DFT results

YScPdCu (space group F-43m) by HISS => c44 20.59 GPa, Hill-averaged Poisson ratio 0.368, longitudinal sound speed in the polycrystalline material 4.430 km/s, speed of sound (shear waves, polycrystal) 2.026 km/s, Θ_D (elastic) 252.0 K
Y2SiSe (space group P4/mmm) by PET-OMat-S (machine-learned potential) => c44 31.34 GPa, Hill-averaged Poisson ratio 0.268, longitudinal sound speed in the polycrystalline material 5.033 km/s, speed of sound (shear waves, polycrystal) 2.835 km/s, Θ_D (elastic) 323.6 K
K2YTlI6 (space group R3) by PET-OMAD-S (machine-learned potential) => c44 5.33 GPa, Hill-averaged Poisson ratio 0.359, longitudinal sound speed in the polycrystalline material 1.967 km/s, speed of sound (shear waves, polycrystal) 0.921 km/s, Θ_D (elastic) 86.78 K
Mo3IrRuAl3 (space group P3m1) by PET-OMAD-S (machine-learned potential) => c44 67.23 GPa, Hill-averaged Poisson ratio 0.326, longitudinal sound speed in the polycrystalline material 5.876 km/s, speed of sound (shear waves, polycrystal) 2.989 km/s, Θ_D (elastic) 401.2 K
AlB4P3As2 (space group R3m) by PBEsol => c44 72.76 GPa, Hill-averaged Poisson ratio 0.210, calculated Vickers hardness (empirical relation) 13.85 GPa, longitudinal sound speed in the polycrystalline material 8.186 km/s, speed of sound (shear waves, polycrystal) 4.960 km/s, Θ_D (elastic) 678.1 K
Ta2TiRh9 (space group P-3m1) by PET-OMat-S (machine-learned potential) => c44 126.2 GPa, Hill-averaged Poisson ratio 0.251, longitudinal sound speed in the polycrystalline material 5.825 km/s, speed of sound (shear waves, polycrystal) 3.358 km/s, Θ_D (elastic) 454.3 K
Ba3TiSn2O9 (space group P-3m1) by rigid-ion Morse (force field) => c44 81.48 GPa, Hill-averaged Poisson ratio 0.260, longitudinal sound speed in the polycrystalline material 6.354 km/s, speed of sound (shear waves, polycrystal) 3.617 km/s, Θ_D (elastic) 501.4 K
HfNi2P2 (space group P-3m1) by r²SCAN => c44 75.28 GPa, Hill-averaged Poisson ratio 0.318, longitudinal sound speed in the polycrystalline material 5.705 km/s, speed of sound (shear waves, polycrystal) 2.949 km/s, Θ_D (elastic) 407.4 K
AgBiF4 (space group P4/mmm) by SevenNet-l3i5 (machine-learned potential) => c44 9.04 GPa, Hill-averaged Poisson ratio 0.373, longitudinal sound speed in the polycrystalline material 3.663 km/s, speed of sound (shear waves, polycrystal) 1.649 km/s, Θ_D (elastic) 219.9 K
CsZnSb (space group P6_3/mmc) by SevenNet-0+D3(BJ) (machine-learned potential) => c44 6.44 GPa, Hill-averaged Poisson ratio 0.300, longitudinal sound speed in the polycrystalline material 2.440 km/s, speed of sound (shear waves, polycrystal) 1.304 km/s, Θ_D (elastic) 132.1 K
Sr2AgMg (space group P4/mmm) by MACE-MPA-0 (machine-learned potential) => c44 17.43 GPa, Hill-averaged Poisson ratio 0.241, longitudinal sound speed in the polycrystalline material 3.283 km/s, speed of sound (shear waves, polycrystal) 1.917 km/s, Θ_D (elastic) 195.7 K
Y4Ga2O (space group I4/mmm) by PBEsol => c44 32.84 GPa, Hill-averaged Poisson ratio 0.255, longitudinal sound speed in the polycrystalline material 5.071 km/s, speed of sound (shear waves, polycrystal) 2.908 km/s, Θ_D (elastic) 341.6 K